First-principles data

3R-MoSSe (#160) was studied in optB88-vdW, where its E_f equals -0.85 eV per atom.